Calculated properties

At the ωB97M-V//ωB97X-D3(BJ) level, the product complex of the gas-phase ligand exchange SiH2I2 + In(CH3)3 → SiHI2CH3 + InH(CH3)2 (singlet) (remark: not checked against measurements) shows a 298 K enthalpy referenced to the isolated reactants of -65.0 kJ mol⁻¹.
According to r²SCAN+rVV10, one Si atom on a free-standing h-BN sheet, one layer thick, with a 21.8° tilt boundary of pentagonal and heptagonal rings containing B–B bonds (final site on arrival from the upper side of the relaxed defect, whose faces are inequivalent) has a max. harmonic vib. freq. of the guest (frozen host) of 403 cm-1, a 2nd highest harmonic wavenumber of the guest with the sheet frozen of 278 cm-1 and a harmonic frequency of the adsorbate's 3rd highest mode (substrate held fixed) of 127 cm-1.
At the r²SCAN level, an In atom (bonded to 5 O; 3.76 Å from the defect) at an O vacancy with one H 3.0 Å away (charge -1; as H on metal; the missing O was bonded to 1 In and 3 Zn; the metals nearest to the vacant site are Zn at 1.4 Å, Zn at 1.5 Å, In at 2.1 Å, Zn at 2.5 Å and Zn at 3.2 Å) in In-Zn-O in the amorphous phase (In:Zn at. ratio 1:3) (remark: such values missed their lab check, which had only other elements; a learned potential made the glass; it may ionize in a larger cell; metals trap two of the electrons, and in HSE06 such forms are almost never as stable as charge +1; the sign means little, as η is near 1) shows a C_Q(¹¹⁵In) of 134 MHz and an electric-field-gradient (EFG) asymmetry η of 0.97.
At the rev-vdW-DF2 level, the reaction Co(acac)2* → Co(CH3C(O)CHC(CH2)O)(acac)* + H* on Al/Co-terminated CoAl(110) (acac: acetylacetonate) (remark: this method puts whole depositions too far uphill; the program warned about an electronic state) shows a ΔE_rxn (species adsorbed separately) of -0.17 eV.
According to r²SCAN+rVV10, an O atom (bonded to C and Ti, and to Ta of the surface; one of 4 alike) of intact adsorbed Ti(OiPr)4 on bare cubic TaN(100), distorted (coverage 0.65 per nm²) (remark: the thin slab distorts; the surface is metastable, as it has a lower form) has an interatomic distance between bonded O and C atoms of 1.43 Å, an interatomic distance between bonded O and Ti atoms of 2.09 Å, an interatomic distance of the O-Ta bond (adsorbate to substrate) of 2.12 Å and a height relative to the topmost heavy atom of the surface before adsorption of 1.5 Å.
At the RPBE//rev-vdW-DF2 level, the elementary step Al(C2H5)3* ⟶ Al(C2H5)2* + C2H5* on RuAl(100) (Al termination) precovered with 1.9 PF3/nm² (lateral cell area: 1.07 nm²) (remark: an adsorbed state may be short-lived; no saddle, and the path may rise further) shows a maximum energy along the proposed reaction path, relative to the adsorbed reactant of 0.50 eV.
According to r²SCAN-D4//ωB97X-D3(BJ), the gas-phase protolysis Al(CH3CH(CH3)O)(CH3)2 + CH3SH → Al(CH3CH(CH3)O)(CH3S)(CH3) + CH4 (remark: the same calculation in ωB97M-V missed its lab check on activation energies) has a singlet TS enthalpy relative to isolated reactants (T = 298 K) of -1.0 kJ mol⁻¹.
At the CCSD(T)//ωB97X-D3(BJ) level, the gas-phase dissociative ionization e⁻ + AlCl3(NMe3) → AlCl2(NMe3)⁺ + Cl + 2 e⁻ (remark: not checked against measurements) shows a 0 K thermochemical threshold energy of 11.20 eV.
At the r²SCAN+rVV10 level, the reaction O-SnMe3* + H2O → O-SnMe2(OH)* + CH4 (co-reactant's ligand exchange; following O-H* + SnMe4 → O-SnMe3* + CH4; the grafted Sn is bonded to one O of the surface) on α-cristobalite SiO2(101) slab with 4.9 single Si–OH groups per square nanometer of surface (lateral cell size 1.63 nm²) shows a position of the slab's highest filled level on the vacuum scale following the reaction and release of any volatile product of -7.26 eV, a lowest unoccupied eigenvalue of the final-state slab (E_vac = 0, any gas-phase product removed) of -1.25 eV and a Δμz per cell (z outward, surface after the step minus surface before, any gaseous product removed) of 0.13 e Å.
According to harmonic transition-state theory on RPBE//rev-vdW-DF2, the surface step Ir(CH2CHCH2)* + O* → Ir* + CH2CH(CH2)O* on the Ir(100) surface (remark: the saddle is only one stage's, and another may be higher; DFT didn't follow the whole path; an earlier saddle may be higher) has a 200 °C forward rate constant per site at unit coverages, log10(k/s⁻¹) of -2.7, a 300 °C forward rate constant per site at unit coverages, log10(k/s⁻¹) of 0.0, a 400 °C forward rate constant per site at unit coverages, log10(k/s⁻¹) of 1.8 and a log₁₀(k_−1/s⁻¹), reverse step, per site with θ = 1 for each reacting adsorbate, T = 300 °C of 4.5.
According to r²SCAN, Ga on Si's site at the Frank partial of vacancy type in Si (space group Fd-3m) (Burgers vector 1/3⟨111⟩, line along ⟨110⟩, fault plane (111), core structure: 5/7 ring, with every atom fourfold, one defect per 15.4 Å of line) (remark: this method missed its lab check) has a defect–dislocation interaction energy, attraction counted as positive, Fermi energy 0.15 eV above the valence band edge of 0.80 eV and a defect–dislocation interaction energy, attraction counted as positive, Fermi energy 0.54 eV above the valence band edge of 0.48 eV.
At the r²SCAN level, RhAl (space group No. 221) (under uniaxial tension along [100], all other stress components relaxed) shows a minimum eigenvalue of the acoustic tensor at 20% tensile strain of 47.7 GPa and a minimum eigenvalue of the acoustic tensor at 25% tensile strain of 40.1 GPa.